| Compound | Symmetry | Functional | Surface formation energy [J m-2] |
|---|---|---|---|
| Y₇TcSi₈O₂₈(011) surface | P1 | r2SCAN | 1.16 |